Computed values

When Ir5Co2SiGe3 (space group P3m1) is calculated with MACE-MPA-0 (machine-learned potential) (remark: without LO-TO splitting), the top optical phonon is 376 cm-1.

When MgIn2SnN4 (space group I-42m) (on the lattice of MgIn2GeN4) is calculated with DFT-LDA, the calculated smallest direct gap is 0.581 eV.

We ran r2SCAN+rVV10 on Cs1 F5 Pb2 (space group I4/mmm) and found that its elastic constant C13 is 11.32 GPa, its elastic constant C33 is 46.49 GPa, its elastic constant C44 is 6.41 GPa and its Poisson's ratio (Hill average) is 0.329.

We ran DFT-LDA on palladium sulfide (space group P6_3/mmc) (+2% biaxial strain in the (0001) plane) and found that its density of states within about 0.2 eV of the Fermi level is 0.519 states/eV per atom, its energy relative to the unstrained cell is 6.716 meV/atom and its mean in-plane stress, positive in tension is 3.776 GPa.

We ran DFT (PBEsol) on Bi1 K1 S1 Te1 (space group R3m) and found that its calculated smallest direct gap is 1.390 eV.

When Hf2 Os1 Si2 (space group C2/m) is calculated with DFT (PBEsol), the density is 12.27 g/cm³, the mean distance to the nearest neighbour is 2.505 Å, the lattice constant a is 9.866 Å, the lattice constant b is 4.014 Å, the lattice constant c is 9.361 Å and the β of the conventional cell is 118.2 °.

We ran MACE-MPA-0 (machine-learned potential) on Ba1 Fe2 O14 Sb4 (space group C2/c) and found that its bulk modulus is 50 GPa.

When Al6 Ni1 Pd5 (space group Immm) is calculated with DFT (PBEsol), the density of states within about 0.4 eV of the Fermi level is 0.340 states/eV per atom.

When CuTlSe2 (space group P-4m2) (on the lattice of CuTlS2) is calculated with DFT (r2SCAN), the calculated band gap is 0.00 eV.

We ran PBEsol+SOC on Fe1 Ge1 Sc1 (space group I4/mmm) (spins ferromagnetic) and found that its net moment is 0.07 μB/atom.

We ran hybrid DFT (HSE06) on barium hexafluorotitanate (space group R-3m) and found that its calculated smallest direct gap is 6.746 eV.

When Ni2 Sn4 Zn1 (space group R-3m) is calculated with PET-OMat-S (machine-learned potential), the lowest optical phonon at the zone centre (negative if imaginary) is 61.78 cm⁻¹.

When ruthenium trioxide (space group R-3c) is calculated with MACE-MPA-0 (machine-learned potential), the volume is 11.2 Å³/atom.

When Mg4CuPdGe2 (space group P-6m2) (+1% uniaxial strain along [1-100]) is calculated with DFT (r2SCAN), the density of states within about 0.2 eV of the Fermi level is 0.323 states/eV per atom, the energy relative to the unstrained cell is 0.280 meV/atom and the uniaxial stress, positive in tension is 0.619 GPa.

We ran DFT (r2SCAN) on Al1 Ga1 N4 Y2 (space group C2/m) and found that its hole mass (harmonic mean over directions) is 0.564 m_e.

We ran hybrid DFT (HSE06) on Zn7 Zr6 (space group R-3m) and found that its volume is 18.0 Å³/atom.